| Crystal | Symmetry | System | Functional | Remark | Result |
|---|---|---|---|---|---|
| hafnium orthosilicate | I4₁/amd, No. 141 | substitutional yttrium impurity at the hafnium site, charge 0, spin 1/2, about C1 symmetry, nucleus: O with 1 Si at 1.60 Å, 1 Hf at 2.14 Å and 1 Y at 2.36 Å, 2.45 Å from the atom with the most spin | HSE06 | the defect's images may have set the spin's place | a_iso(¹⁷O) -3.85 MHz; ¹⁷O anisotropic HFCC A_aniso (A∥ = A_iso + 2A_aniso) -13.2 MHz; eQV_zz/h at the ¹⁷O nucleus 3.65 MHz; electric field gradient asymmetry parameter 0.47; local spin population from Voronoi analysis 0.073 electrons; net s-electron spin within the atom's projector augmented-wave sphere 0.001 electrons |
| monoclinic zirconium oxide | - | defect pair of a substitutional fluorine impurity at the oxygen site and a substitutional chlorine impurity at the oxygen site, charge -1, spin 1/2, on the O site with 3 Zr at a mean 2.09 Å and the O site with 3 Zr at a mean 2.09 Å, about C1 symmetry, nucleus: Zr with 6 O at 2.09 to 2.37 Å and 1 Cl at 2.49 Å, with the most spin | r2SCAN on HSE06 geometries | not checked against measurements; this charge is never the stable one | CQ(⁹¹Zr) -18.9 MHz |
| silanol-terminated SiO₂ (α-cristobalite, (101) face) with 4.9 single ≡Si–OH sites per nm² | - | Cl atom (in Cl2Hf; bonded to Hf; accepting an H bond from O; one of 2 alike) of the adsorbed product of the step O-HfCl3* + H → O-HfCl2* + HCl (earlier: HfCl4 binds at O-H and loses Cl as HCl), coverage = 0.61/nm2 | PBEsol ΔSCF on r2SCAN+rVV10 geometries | not checked against measurements; the product may have lower forms | Cl 2p3/2 binding energy shift relative to Cl bonded to Hf in gas-phase HfCl₄ -1.74 eV |
| amorphous indium gallium oxide with an atomic In:Ga ratio of 1:1 | - | In atom (bonded to 5 O; 3.39 Å from the defect) at an O vacancy holding one H (charge +1; as H on metal; the missing O was bonded to 2 In and 2 Ga; nearest metals Ga at 1.6 Å, In at 2.2 Å, In at 2.3 Å, Ga at 2.6 Å and Ga at 3.6 Å) | HSE06 on r2SCAN geometries | such values missed their lab check, which had only other elements; a learned potential made the glass | ¹¹⁵In quadrupole coupling C_Q (eQV_zz/h) 363 MHz |
| C_O with added H near the a-HfO₂/a-InGa₃Zn₂O₈ interface | - | 0.1 Å from interface 1 on the amorphous HfO₂ side | HSE06 | one site in one model; its depth differs with its charge | net spin magnetic moment in charge state +2 1 μB; Hirshfeld spin moment of the C atom carrying the most spin, charge state +2 0.39 μB |
| amorphous indium gallium oxide with an atomic In:Ga ratio of 2:1 | - | O atom (neighbours Ga at 1.86 Å (which has 4 O), Ga at 2.08 Å (4 O), In at 2.13 Å (5 O), In at 2.47 Å (6 O); 2.46 Å from the defect) at an O vacancy (charge 0; the missing O was bonded to 1 In and 2 Ga; nearest metals In at 1.8 Å, Ga at 1.8 Å, Ga at 2.7 Å, Ga at 3.0 Å and In at 3.6 Å) | r2SCAN with a full core hole | such values missed their lab check; a learned potential made the glass; the structure isn't a minimum in HSE06; it may ionize in a larger cell | oxygen K-edge absorption threshold shift ΔE relative to the same atom in the absence of the defect -0.37 eV; O K-edge NEXAFS centroid shift referenced to the same atom without the defect -0.24 eV |
| ruthenium metal | P6₃/mmc, No. 194 | (112̄2) cleavage, split where the atomic layer spacing is 1.14 Å | r2SCAN | - | rigid decohesion energy at an opening of 0.15 Å 0.205 J/m2; rigid decohesion energy at an opening of 0.3 Å 0.691 J/m2; rigid decohesion energy at an opening of 0.45 Å 1.309 J/m2; rigid decohesion energy at an opening of 0.54 Å 1.702 J/m2; rigid decohesion energy at an opening of 0.6 Å 1.965 J/m2; rigid decohesion energy at an opening of 0.8 Å 2.814 J/m2 |
| thermal atomic layer deposition of Ir by sequential exposure of Ir(211) to (η⁵-C₅H₅)Ir(η⁴-C₄H₆) and O₂ | - | doses: 10 Pa for 2 s then 100 Pa for 10 s, with 5 s purges | a mean-field microkinetic model on r2SCAN+rVV10//rev-vdW-DF2 (worse than guessing on published processes) | this model missed its lab check; every site acts as a step edge in the model; the precursor already loosens a ligand as it lands; the model has no sink for the precursor's carbon, so any that stays limits growth; crowding rests on a rough rule; self-limited growth | net growth per cycle (GPC) of Ir at 400 °C 3.3 atoms/nm² |
| Si substituting for Al near the a-Al₂O₃/a-SiO₂ interface | - | 1.0 Å deep in the a-Al₂O₃ layer measured from interface 2, bonded to 4 O | HISS | one site in one model; a metastable level in HSE06; the glass itself may hold the carrier; the same calculation in HSE06 missed its lab check | E(0/-1) − EV, with EV of amorphous Al₂O₃ 5.97 eV |
| amorphous gallium zinc oxide with an atomic Ga:Zn ratio of 1:2 | - | Zn atom (bonded to 4 O; 3.90 Å from the defect) at an O vacancy holding two H (charge 0; as two H on metals; the missing O was bonded to 1 Ga and 3 Zn; nearest metals Ga at 1.7 Å, Zn at 2.2 Å, Zn at 2.4 Å, Zn at 2.5 Å and Zn at 3.3 Å) | HSE06 on r2SCAN geometries | such values missed their lab check; a learned potential made the glass; includes a lasting rearrangement of the glass | ⁶⁷Zn quadrupole coupling C_Q (eQV_zz/h) 16.4 MHz |
| adsorbed Sn3 cluster on otherwise adsorbate-free wurtzite ZnO(101̄0) | - | putative global minimum, unreacted with the surface | rev-vdW-DF2 | the same calculation in r2SCAN+rVV10 missed its lab check; rests on an intact structure that is metastable against reacting with the surface | −E_form per atom of the adsorbed cluster, relative to isolated adatoms (positive = stable) 0.64 eV; binding energy of one atom to the rest of the adsorbed cluster, relative to an isolated adatom (positive if bound) 1.19 eV |
| amorphous indium zinc oxide with an atomic In:Zn ratio of 2:1 | - | Zn atom (bonded to 4 O; 3.72 Å from the defect) at interstitial H (charge -1; as H on metal; nearest metals In at 1.7 Å, Zn at 1.8 Å, In at 2.1 Å, In at 3.3 Å and In at 3.4 Å) | HSE06 on r2SCAN geometries | such values missed their lab check; a learned potential made the glass; usually not the lowest form at this charge | ⁶⁷Zn quadrupole coupling C_Q (eQV_zz/h) 42.0 MHz |
| bare m-HfO₂(001) surface | - | surface O atom (bonded to 2 Hf, and to Al of the adsorbate; 0.1 Å above the adsorbate-free surface's top heavy atom; one of 2 alike) beside reacted AlMe2(OiPr) (split into C4H10AlO (on Hf and O) and CH3 (on Hf)), coverage = 0.95/nm2 | r2SCAN ΔSCF on r2SCAN+rVV10 geometries | its lab check passed, but had no case like this; the surface is metastable, as it has a lower form; other products may be lower | O 1s binding energy (referenced to the vacuum level of the adsorbate-free surface, calibrated to one measured line) 536.11 eV; O 1s relative binding energy (substrate line set to zero) 0.07 eV; initial-state component of the O 1s binding energy shift with respect to the substrate line -0.25 eV; final-state component of the O 1s CLS (referenced to the substrate line) 0.32 eV |
| antipolar orthorhombic (Pbca) ZrO₂ doped with 6.25 cat.% Sr, charge-compensated by oxygen vacancies on 3.12% of the O sites | - | in-plane cell vectors of the polar phase's (111) plane scaled by 0% biaxial strain, own orientation of lowest energy, one special quasi-random Zr₃₀Sr₂O₆₂ cell | PBEsol | not checked against measurements | shortest axis of the pseudocubic unit cell 5.041 Å; pseudocubic lattice parameter bpc, with apc ≤ bpc ≤ cpc 5.159 Å; longest pseudocubic lattice constant 5.265 Å |
| (2×1) Ge(100) with one hydrogen atom chemisorbed on each atom of the surface dimers | - | etch step (*Ge)2GeBr2 → the surface without it + GeBr2(g) (GeBr2 leaving; once the site has reacted with 1 HBr), simulation cell of 1.28 nm² | r2SCAN+rVV10 | - | Δμ per cell along the outward normal (final minus initial surface, any gaseous product removed) 0.16 e Å |
| pristine (110) facet of W | - | ordered monolayer of C6H6O (R-OH → RO* + ½ H2, R = phenyl), coverage 4.04 molecules nm⁻², 2 per surface cell | rev-vdW-DF2 | this kind of calculation missed its lab check; such tilts were far too large; a ring has leant over, and binds through its carbons | average inclination of the tails to the substrate normal 54 degrees |